DFT results

Au₃Sc₄Ge (R3̄m, #166) / LDA (remark: doubtful: it includes the strain energy of another functional's geometry) / heat of formation -0.8 eV per atom
GaLaIn (P6̄2m, #189) / WC (remark: doubtful: it includes the strain energy of another functional's geometry) / heat of formation -0.6 eV per atom
LuGaO3 (R-3c) / MACE-MPA-0 (machine-learned potential) / heat of formation -2.8 eV per atom
TaTi₂Ge₆ (C222, #21) / HSE06 (remark: doubtful: it includes the strain energy of another functional's geometry) / heat of formation -0.4 eV per atom
TiZrSrBaO₆ (F4̄3m, #216) / LAK / heat of formation -3.6 eV per atom
In4AlGaAs2Sb4 (C222) / HSE06 (remark: doubtful: it includes the strain energy of another functional's geometry) / heat of formation 0.0 eV per atom
SnZnCa (Pnma, #62) / r2SCAN+SOC (remark: doubtful: it includes the strain energy of another functional's geometry) / heat of formation -0.6 eV per atom
Lu2CAt2 (P-3m1), sheet, 1 layer / PET-MAD-S 1.6 (machine-learned potential) (remark: doubtful: it includes the strain energy of another functional's geometry) / heat of formation -1.0 eV per atom
Co₂Fe₇Zr₂Hf (C2, #5) / PET-OMat-S (machine-learned potential) / heat of formation -0.2 eV per atom
PtRh₂Mn₃ (P3̄m1, #164) / PBEsol / heat of formation -0.1 eV per atom
BiHfTe (R3̄m, #166) / rev-vdW-DF2 / heat of formation -0.4 eV per atom
InCu₃ (P6₃/mmc, #194) / AM05 (remark: doubtful: it includes the strain energy of another functional's geometry) / heat of formation 0.0 eV per atom
RuFe₂CrNb₂ (C2/m, #12) / PBEsol / heat of formation -0.1 eV per atom
Mg6S5Se (C2/m) / SevenNet-0+D3(BJ) (machine-learned potential) / heat of formation -1.5 eV per atom
Al₈RhNi₃ (Pm3̄m, #221) / HSE06 (remark: doubtful: it includes the strain energy of another functional's geometry) / heat of formation -0.6 eV per atom
SnAg₄Pd (C2/m, #12) / MACE-MPA-0 (machine-learned potential) / heat of formation -0.1 eV per atom